Simulation summary

Compound, Symmetry, Method, Result
GeS5Sc6, "C2/m, #12", r²SCAN, "r2SCAN resistivity of a square wire of width 8 nm at 300 K, including any spin-orbit correction 40.9 micro-ohm cm; Drude relaxation time at 300 K (r2SCAN, with any spin-orbit correction) 8.0 fs; Ziman resistivity ρe-ph at T = 77 K (r²SCAN plus SOC correction, if any) 2.92 micro-ohm cm; ħω_p (r2SCAN, incl. any SOC correction) 4.98 eV; relative increase in electron-phonon resistivity with temperature at 300 K in r²SCAN (spin-orbit correction included, if any) 0.379 % per K; r2SCAN electrical resistivity anisotropy ratio (max/min, including any SOC correction) 1.06"
Li5YS4, Immm, r2SCAN+rVV10, atomic volume 18.3 Å3/atom